| Compound | Space group | System | Method | Remark | Result |
|---|---|---|---|---|---|
| cubic ordered Mg₀.₁₂₅Zn₀.₈₇₅Se | No. 216 | substitutional silver on the magnesium site, an ordered alloy | DD-RSH-CAM | less sure for a partly filled d or f shell; a lower state may be missing; this method missed its lab check | charge-state transition level (+/0) referenced to the VBM 0.28 eV; charge-state transition level (+/0) under the CBM 2.92 eV; charge-state transition level (0/−) referenced to the VBM 0.85 eV; charge-state transition level (0/−) under the CBM 2.35 eV |
| ZnSe | - | complex of a vacancy on the selenium sublattice and substitutional lithium on the zinc site, in its lowest form at each charge | DFT (r2SCAN) | not checked against measurements | charge-state transition level (+/−) referenced to the VBM 1.31 eV; pressure coefficient of the (+1/-1) charge transition level with respect to the valence band edge -116 meV/GPa; d[E_C − ε(+1/-1)]/dP 181 meV/GPa |
| α-quartz SiO₂ | No. 154 | complex of substitutional fluorine on the oxygen site and substitutional carbon on the silicon site, net spin 1 μB at charge 0 and 0 μB at charge -1, in a metastable form at charge -1 | DD-r²SCAN | it has rearranged away from the named sites | charge-state transition level (0/−) referenced to the VBM 8.43 eV; charge-state transition level (0/−) under the CBM 2.15 eV |
| rutile MgF₂ | No. 136 | platinum interstitial | hybrid DFT (HSE06) | a lower state may be missing; spin-orbit coupling matters here, and is left out; less sure for a partly filled d or f shell; the carriers may be the host's own; a charge may not be stable; the host's gap may be too narrow; this method missed its lab check | charge-state transition level (4+/3+) referenced to the VBM 1.18 eV; charge-state transition level (4+/3+) under the CBM 8.28 eV |
| ordered Hf₀.₅Zr₀.₅O₂ | No. 7 | complex of a hydrogen interstitial and substitutional magnesium on the hafnium site, net spin 1 μB at charge +2 and 0 μB at charge +1, in a metastable form at charge +1 | DFT (r2SCAN) | one charge would lose its carrier to a band; the host itself traps this carrier about as well; this method missed its lab check | charge-state transition level (2+/+) referenced to the VBM -0.12 eV; charge-state transition level (2+/+) under the CBM 4.58 eV |
| an extra W atom in amorphous SiO2 of ordinary density, built by bond switching | - | mean over cells' lowest sites | PBEsol on r²SCAN geometries | not checked against measurements; the glass is a bond-switching model; this method may prefer other sites | charge-state transition level (2+/+) referenced to the VBM 1.27 eV; charge-state transition level (+/0) referenced to the VBM 2.48 eV |
| tetragonal BaTiO₃ | No. 99 | substitutional selenium on the oxygen site, on the 1b site with 2 Ti neighbours at a mean 2.05 Å | hybrid DFT (HSE06) | the perfect host is probably unstable at 0 K; the host's gap is unsure | charge-state transition level (4+/2+) referenced to the VBM 1.25 eV; charge-state transition level (4+/2+) under the CBM 2.09 eV; charge-state transition level (2+/0) referenced to the VBM 1.50 eV; charge-state transition level (2+/0) under the CBM 1.85 eV |
| Si2N2O | Cmc21 | C on N's site, net spin 1 μB at charge 0 and 0 μB at charge -1 | HISS | this method missed its lab check | charge-state transition level (0/−) referenced to the VBM 3.27 eV; charge-state transition level (0/−) under the CBM 4.16 eV |
| ζ-Nb₂O₅ | - | substitutional scandium on the niobium site | r²SCAN with HSE06 band edges | less sure for a partly filled d or f shell; the host's gap is unsure | charge-state transition level (0/2−) referenced to the VBM 1.28 eV |
| an extra Co atom in hydrogenated amorphous carbon (a-C:H) with 36% H | - | mean over cells' lowest sites | r²SCAN+rVV10 on r²SCAN geometries | not checked against measurements; the glass is a bond-switching model; charge or spin leaves the guest in some cells | charge-state transition level (+/0) referenced to the VBM 0.40 eV; charge-state transition level (0/−) referenced to the VBM 1.94 eV |
| HfO2 | Pca21 | N on O's site next to Y on Hf's site, in its lowest form at each charge | DFT (r2SCAN) | not checked against measurements | charge-state transition level (2+/+) referenced to the VBM 0.86 eV; pressure coefficient of the (+2/+1) charge transition level with respect to the valence band edge -2 meV/GPa; d[E_C − ε(+2/+1)]/dP 13 meV/GPa |
| rhombohedral Bi₂Te₃ | - | substitutional nickel on the bismuth site | G0W0@r²SCAN + r²SCAN+rVV10 relaxation energies | spin-orbit coupling matters here, and is left out; less sure for a partly filled d or f shell; a charge may not be stable; not converged with the cell's size; not checked against measurements | charge-state transition level (+/0) referenced to the VBM 0.18 eV |
| interstitial Cl inside the layer in free-standing monolayer ZrNCl (β) | - | - | r²SCAN+rVV10 | the same atoms are lower as another defect; its charges may be different centres; such values missed their lab check | charge-state transition level (2+/+) referenced to the VBM -0.33 eV; charge-state transition level (2+/+) under the CBM 2.52 eV; Fermi-level position of the +2/+1 charge-state transition, with the vacuum level as zero -7.27 eV; charge-state transition level (+/0) referenced to the VBM 1.27 eV; charge-state transition level (+/0) under the CBM 0.92 eV; Fermi-level position of the +1/0 charge-state transition, with the vacuum level as zero -5.68 eV |
| α-Al₂O₃ | No. 167 | complex of substitutional zirconium on the aluminum site and substitutional carbon on the oxygen site, in its lowest form at each charge | hybrid DFT (HSE06) | not checked against measurements | charge-state transition level (+/0) referenced to the VBM 2.95 eV; pressure coefficient of the (+1/0) charge transition level with respect to the valence band edge 3 meV/GPa; d[E_C − ε(+1/0)]/dP 49 meV/GPa |
| cubic ordered Mg₀.₂₅Zn₀.₇₅Se | No. 215 | substitutional ruthenium on the zinc site, an ordered alloy | r²SCAN with HSE06 band edges | less sure for a partly filled d or f shell; the host's gap may be too narrow | charge-state transition level (2+/+) referenced to the VBM 0.58 eV; charge-state transition level (2+/+) under the CBM 2.06 eV; charge-state transition level (+/0) referenced to the VBM 1.02 eV; charge-state transition level (+/0) under the CBM 1.62 eV; charge-state transition level (0/−) referenced to the VBM 2.09 eV; charge-state transition level (0/−) under the CBM 0.55 eV |
| tetragonal ordered Mg₀.₅Zn₀.₅Se | No. 115 | substitutional chromium on the zinc site, an ordered alloy | DD-RSH-CAM | less sure for a partly filled d or f shell; this method missed its lab check | charge-state transition level (+/0) referenced to the VBM 0.65 eV; charge-state transition level (+/0) under the CBM 3.10 eV; charge-state transition level (0/−) referenced to the VBM 3.28 eV; charge-state transition level (0/−) under the CBM 0.47 eV |
| InGaZnO4 | P2/m | N on O's site next to a vacancy of Zn, with its cations ordered, on the O site with 2 Ga + 2 Zn neighbours at a mean 2.03 Å, net spin 0 μB at charge -1 and 1 μB at charge -2, in a metastable form at charge -1 | DFT (r2SCAN) | one charge is never the lowest (negative U); a lower electronic state was found; this method missed its lab check | charge-state transition level (−/2−) referenced to the VBM 0.16 eV; charge-state transition level (−/2−) under the CBM 1.63 eV |
| an adatom of Co on free-standing monolayer 1T-SnS2 | - | - | r²SCAN+rVV10 + SOC | the adatom has sunk in, nearly as a split interstitial; such values missed their lab check | charge-state transition level (+/0) referenced to the VBM 1.31 eV; charge-state transition level (+/0) under the CBM 0.65 eV; Fermi-level position of the +1/0 charge-state transition, with the vacuum level as zero -5.80 eV |
| tin atom replacing indium in a free-standing InSe monolayer | - | - | hybrid DFT (HSE06) | a charge is only barely stable; such values missed their lab check | charge-state transition level (0/−) referenced to the VBM 2.14 eV; charge-state transition level (0/−) under the CBM 0.13 eV; Fermi-level position of the 0/-1 charge-state transition, with the vacuum level as zero -4.30 eV |
| GaN | - | complex of a fluorine interstitial and a vacancy on the gallium sublattice, net spin 1 μB at charge -1 and 0 μB at charge -2 | HISS | this method missed its lab check | charge-state transition level (−/2−) referenced to the VBM 2.41 eV; charge-state transition level (−/2−) under the CBM 1.65 eV |
| C-type Sc₂O₃ | - | substitutional silver on the scandium site, on the 8a site with 6 O neighbours at a mean 2.12 Å | DD-RSH-CAM | less sure for a partly filled d or f shell; a charge may not be stable; the host's gap may be too wide | charge-state transition level (2+/+) referenced to the VBM 1.52 eV; charge-state transition level (2+/+) under the CBM 5.76 eV; charge-state transition level (+/0) referenced to the VBM 1.53 eV; charge-state transition level (+/0) under the CBM 5.75 eV |
| cubic ordered Mg₀.₇₅Cd₀.₂₅Te | No. 215 | substitutional boron on the magnesium site, an ordered alloy | hybrid DFT (HSE06) | spin-orbit coupling matters here, and is left out; the host's gap may be too narrow; this method missed its lab check | charge-state transition level (+/−) referenced to the VBM 2.37 eV; charge-state transition level (+/−) under the CBM 0.38 eV |
| Al-adatom defect on free-standing monolayer SnS in the puckered phase | - | - | rev-vdW-DF2 | such values missed their lab check | charge-state transition level (2+/+) referenced to the VBM -0.34 eV; charge-state transition level (2+/+) under the CBM 1.85 eV; Fermi-level position of the +2/+1 charge-state transition, with the vacuum level as zero -5.13 eV; charge-state transition level (+/−) referenced to the VBM 1.31 eV; charge-state transition level (+/−) under the CBM 0.20 eV; Fermi-level position of the +1/-1 charge-state transition, with the vacuum level as zero -3.48 eV |
| cubic ordered In₀.₂₅Al₀.₇₅As | No. 215 | substitutional germanium on the arsenic site, an ordered alloy | r²SCAN with HSE06 band edges | this method missed its lab check | charge-state transition level (0/−) referenced to the VBM 0.49 eV; charge-state transition level (0/−) under the CBM 1.66 eV |